First-principles data

According to rVV10, I2OS (P21/m, #11) has a frequency of the lowest Γ-point optical mode (negative values denote imaginary frequencies) of 29.54 cm⁻¹.

At the r²SCAN level, CoNiAl2 (P4/mmm) (on the lattice of CoNiZn2) shows a frequency of the lowest Γ-point optical mode (negative values denote imaginary frequencies) of 192.5 cm⁻¹.

According to SevenNet-l3i5 (machine-learned potential), Cd2MgSn (P4/mmm, #123) has a frequency of the lowest Γ-point optical mode (negative values denote imaginary frequencies) of 40.43 cm⁻¹.

According to HSE, In4S2Te3Se (P1) (+2% biaxial strain in the (010) plane) has a frequency of the lowest Γ-point optical mode (negative values denote imaginary frequencies) of 35.18 cm⁻¹.

At the HSE level, AgB2CuS4 (I-4, #82) shows a frequency of the lowest Γ-point optical mode (negative values denote imaginary frequencies) of 65.57 cm⁻¹.

At the SevenNet-l3i5 (machine-learned potential) level, V2WNb2 (R-3m) shows a frequency of the lowest Γ-point optical mode (negative values denote imaginary frequencies) of 108.3 cm⁻¹.

According to GGA-PBEsol, Cl6Cs2NaRh (Fm-3m, #225) has a frequency of the lowest Γ-point optical mode (negative values denote imaginary frequencies) of 50.88 cm⁻¹ and a birefringence (n_e − n_o) of 0.000.

According to r²SCAN, Hf2In2N (R-3m, #166) (at 8 GPa) has a frequency of the lowest Γ-point optical mode (negative values denote imaginary frequencies) of 58.72 cm⁻¹.

According to HSE, MgHgBeS3 (Imm2) (-4.5% biaxial strain in the (001) plane, other dimensions held) has a frequency of the lowest Γ-point optical mode (negative values denote imaginary frequencies) of 17.87 cm⁻¹.

At the r2SCAN+rVV10 level, TaNb2S2Se4 (P3m1) (on the lattice of TaPt2S2Se4) shows a frequency of the lowest Γ-point optical mode (negative values denote imaginary frequencies) of 31.33 cm⁻¹.

At the r²SCAN level, CdO5SiSn (C2/c, #15) (-2.4% uniaxial strain along [001], other dimensions held) shows a frequency of the lowest Γ-point optical mode (negative values denote imaginary frequencies) of 25.99 cm⁻¹, a ⟨ε_∞⟩ of 3.488 and a polarization-averaged long-wavelength refractive index of 1.867.

At the GGA-PBEsol level, Ga2In2As2PSb (P2) shows a frequency of the lowest Γ-point optical mode (negative values denote imaginary frequencies) of 48.29 cm⁻¹.

At the GGA-PBEsol level, InB4PSb4 (I-4) shows a frequency of the lowest Γ-point optical mode (negative values denote imaginary frequencies) of 85.98 cm⁻¹.

At the r²SCAN level, Au2Ti (I4/mmm, #139) (+2.4% biaxial strain in the (100) plane, other dimensions held) shows a frequency of the lowest Γ-point optical mode (negative values denote imaginary frequencies) of 100.0 cm⁻¹.

According to GGA-PBEsol, Al2CuNiPt2Ti2 (P-4m2, #115) (at 2.5 GPa) has a frequency of the lowest Γ-point optical mode (negative values denote imaginary frequencies) of 18.80 cm⁻¹.

According to PET-OMat-S (machine-learned potential), Cd7MgS8 (P3m1, #156) has a frequency of the lowest Γ-point optical mode (negative values denote imaginary frequencies) of 41.19 cm⁻¹, an average lattice thermal conductivity at 300 K of 7.725 W/m·K, a 300 K lattice thermal conductivity (LTC) transverse to the c axis of 7.398 W/m·K, a phonon thermal conductivity along the c-axis at 300 K of 8.379 W/m·K and an average lattice thermal conductivity of the isotopically pure crystal at 300 K of 7.964 W/m·K.

According to GGA-PBEsol, Ca2FP (Pmmn, #59) has a frequency of the lowest Γ-point optical mode (negative values denote imaginary frequencies) of 95.32 cm⁻¹.

According to GGA-PBEsol, AlB2N3 (Cmc21) has a frequency of the lowest Γ-point optical mode (negative values denote imaginary frequencies) of 208.9 cm⁻¹, an average lattice thermal conductivity at 300 K of 123.0 W/m·K and an average lattice thermal conductivity of the isotopically pure crystal at 300 K of 128.9 W/m·K.

According to GGA-PBEsol, Sr4Te3 (R-3m, #166) (at 0.5 GPa) has a frequency of the lowest Γ-point optical mode (negative values denote imaginary frequencies) of 39.53 cm⁻¹.

At the SevenNet-l3i5 (machine-learned potential) level, CdPb3S6Sn2 (C2/m, #12) shows a frequency of the lowest Γ-point optical mode (negative values denote imaginary frequencies) of 28.49 cm⁻¹.

According to r²SCAN, InN3Sc2 (P-3m1, #164) (at 2 GPa) has a frequency of the lowest Γ-point optical mode (negative values denote imaginary frequencies) of 127.4 cm⁻¹, an average lattice thermal conductivity at 300 K of 15.27 W/m·K, a 300 K lattice thermal conductivity (LTC) transverse to the c axis of 16.90 W/m·K, a phonon thermal conductivity along the c-axis at 300 K of 12.02 W/m·K and an average lattice thermal conductivity of the isotopically pure crystal at 300 K of 15.29 W/m·K.

At the r²SCAN level, α-cristobalite O2Si (P41212, #92) shows a frequency of the lowest Γ-point optical mode (negative values denote imaginary frequencies) of 49.23 cm⁻¹.

At the rev-vdW-DF2 level, Ca2Ga2Se5 (P-3m1, #164) shows a frequency of the lowest Γ-point optical mode (negative values denote imaginary frequencies) of 32.70 cm⁻¹.

According to r²SCAN, Co2Mg6Ni3Rh (Immm, #71) (+1% biaxial strain in the (001) plane) has a frequency of the lowest Γ-point optical mode (negative values denote imaginary frequencies) of 81.51 cm⁻¹.

According to r²SCAN, CuAu-I ordered As2GaIn (+1% uniaxial strain along [001]) (remark: doubtful: the differences between the cells may be largely numerical noise or rounding) has a frequency of the lowest Γ-point optical mode (negative values denote imaginary frequencies) of 69.39 cm⁻¹.

At the r2SCAN+D3(BJ) level, SeO2 (Pmc21) (+1% uniaxial strain along [010]) shows a frequency of the lowest Γ-point optical mode (negative values denote imaginary frequencies) of 46.12 cm⁻¹.

At the PET-OMat-S (machine-learned potential) level, B3W2 (Imm2, #44) shows a frequency of the lowest Γ-point optical mode (negative values denote imaginary frequencies) of 135.0 cm⁻¹.

At the GGA-PBEsol level, HfZrHg2 (P4mm) shows a frequency of the lowest Γ-point optical mode (negative values denote imaginary frequencies) of 82.18 cm⁻¹.

According to GGA-PBEsol, Al3As2P (I-4m2, #119) (+0.8% biaxial strain in the (110) plane) has a frequency of the lowest Γ-point optical mode (negative values denote imaginary frequencies) of 88.57 cm⁻¹, an average lattice thermal conductivity at 300 K of 42.56 W/m·K, a 300 K lattice thermal conductivity (LTC) transverse to the c axis of 46.75 W/m·K and an average lattice thermal conductivity of the isotopically pure crystal at 300 K of 42.56 W/m·K.

At the GGA-PBEsol level, Co3Si (P63/mmc, #194) (+2.4% uniaxial strain along [0001], other dimensions held) shows a frequency of the lowest Γ-point optical mode (negative values denote imaginary frequencies) of 55.38 cm⁻¹.

According to HISS, Hg2MgPbS4 (I-42m, #121) has a frequency of the lowest Γ-point optical mode (negative values denote imaginary frequencies) of 25.07 cm⁻¹.

According to HSE, RbBr3 (P-1) (on the lattice of KBr3) has a frequency of the lowest Γ-point optical mode (negative values denote imaginary frequencies) of 19.30 cm⁻¹.